Computed values

Formula, Symmetry, System, Theory, Remark, Result
"V_O near the SiO2/4H-SiC interface, polar (0001) and (000-1) faces", -, "5.2 Å into the amorphous SiO2 from interface 1, the Si face, (0001), of 4H-SiC against SiO2, total charge 0, reaction: Si-Si + a free H atom → Si• + H-Si, or a bridge of H", RPBE + transition-state theory with a kT/h prefactor, "one path at one site in one model; more than one step, with one saddle converged; not checked against measurements", "log10 kr (s⁻¹, ZPE-corrected, T = 125 °C) -3.4; log10 kr (s⁻¹, ZPE-corrected, T = 400 °C) 3.5"
non-crystalline In-Zn oxide of metal composition In:Zn = 1:1, -, "Zn atom (bonded to 4 O; 3.95 Å from the defect) at interstitial H (charge +1; as a hydroxyl; nearest metals Zn at 2.5 Å, Zn at 2.6 Å, Zn at 2.6 Å, In at 2.6 Å and In at 2.8 Å)", LAK on r²SCAN geometries, "such values missed their lab check; a learned potential made the glass; the sign means little, as η is near 1", ⁶⁷Zn quadrupolar coupling constant C_Q 23.7 MHz
SiHMe3 adsorbed on bare wurtzite ZnO(10-10), -, "coverage 0.75 × 10¹⁴ cm⁻², molecular state", r²SCAN+rVV10, "at best metastable, as a reacted form is lower in r2SCAN+rVV10", net Bader charge of the adsorbate 0.10 e; adsorption-induced vacuum level shift -0.72 eV
second intermediate in the aqueous cleavage of the Si-O bond of Si(NH2)2(OH)-OSiH3 (a cluster model of silicon oxynitride) by two HF, -, "3 further explicit waters, etchant at 1 mol/L, its parts already together, associative path; at this point: adduct", ωB97M-V/SMD//B3LYP-D4, -, WBI(Si–O_leaving) 0.70; central Si atomic charge (IAO) 1.91 e; IAO charge on the leaving O -1.02 e; Si-F WBO (newly formed bond) 0.59
"GaN(0001), with three F for every four top Ga atoms", -, "ligand transfer F* + Si(CH3)4 → CH3* + SiF(CH3)3, which hands CH3 to a top Ga atom (originally bonded to 3 N and 3 F), 1.40 nm² cell", rev-vdW-DF2//r²SCAN+rVV10, r2SCAN+rVV10 missed its lab check on barriers; a higher saddle may lie on the way; the polar slab has an unscreened field, "activation energy from the adsorbed state 0.50 eV; transition state energy with respect to the separated reactants -0.27 eV; Ea,rev (from the adsorbed products) 1.06 eV"
monoclinic hafnium(IV) oxide, "P21/c, No. 14", "Ta_Hf-Si_Hf complex, q = 0, point group C1", r2SCAN meta-GGA, -, average distance between the defect Si atom and 3 neighboring O atoms 1.679 Å; total spin moment m_spin 1 μ_B
gas-phase dissociative electron attachment e⁻ + CoCp(SMe2) → Co(SMe2) + Cp⁻, -, -, r²SCAN-D4//ωB97X-D3(BJ), not checked against measurements; a ground state's spin is unsure, thermodynamic threshold energy at 0 K 2.18 eV
amorphous In-Ga-Zn-O (In:Ga:Zn = 2:1:3), -, "Ga atom (bonded to 4 O; to 5 O without the defect; 2.95 Å from the defect) at interstitial H (charge -1; as a hydroxyl; nearest metals Zn at 2.5 Å, Zn at 2.6 Å, In at 2.8 Å, Ga at 3.0 Å and In at 3.2 Å)", HSE06 on r²SCAN geometries, "such values missed their lab check; a learned potential made the glass; it may ionize in a larger cell; metals trap two of the electrons, and in HSE06 such forms are almost never as stable as charge +1; includes a lasting rearrangement of the glass", ⁷¹Ga quadrupole coupling C_Q (eQV_zz/h) 19.4 MHz
β-Si3N4(0001) functionalized with NH2 at 6.0/nm² and NH at 6.0/nm², -, "band of the symmetric N-H stretch of NH2 bonded to Hf (the higher in wavenumber of 2 such; one mode per cell) at the reacting site after the step N-H* + N-Hf(NH2)3* → (N)2Hf(NH2)2* + NH3 (earlier: HfCl4 binds at N-H and loses Cl as HCl, then NH3 replaces the grafted group's Cl with NH2, releasing HCl (three times)), 1.5 nm² supercell", DFT (PBEsol), the product may have lower forms, mean bond length ⟨r⟩ of the stretching bonds 1.022 Å
silicon dangling bond back-bonded to three nitrogen atoms near the interface of Si3N4 on polar Al0.25Ga0.75N faces, -, "5.1 Å into the amorphous Si3N4 from interface 2, the N face, (000-1), of Al0.25Ga0.75N against Si3N4, total charge 0, reaction: Si• + NH3 → Si-NH2 + H", RPBE, one path at one site in one model; the bonds that change differ from those named; not checked against measurements, activation energy of the reverse reaction 0.00 eV
"TiN/o-ZrO2/TiN stack in short circuit ((001)-oriented Pca2_1 film, Ti-terminated (111) electrodes)", -, "8 cation planes thick, rock-salt TiN strained to fit the film, abrupt single-domain model, polarization counted from cubic fluorite, with 1/2 H added for each outermost cation at its top interface, polarized away from the top interface", PBEsol on r²SCAN+rVV10 geometries, "not checked against measurements; a band edge is near the Fermi level in r2SCAN+rVV10, so carriers may spill into the film; electrons in the film probably pin an interface's barrier; a band edge is near the Fermi level in r2SCAN+rVV10, so carriers may spill into the film in the reference capacitor; electrons in the film probably pin an interface's barrier in the reference capacitor", electron barrier shift ΔΦe at the upper interface (nonstoichiometric minus stoichiometric) -0.09 eV
bare amorphous InGaZnO4, -, "band of the umbrella of CH3 bonded to Al (one mode per cell) at the reacting site after the step AlMe2* → AlMe* + Me* (earlier: AlMe3 monomer dissociates at its bond to Me), 1.2 nm² supercell", r²SCAN+rVV10, "not checked against measurements; one small patch, and a learned potential made the glass; the product may have lower forms", IR intensity per cell with the field normal to the surface 6.0 km/mol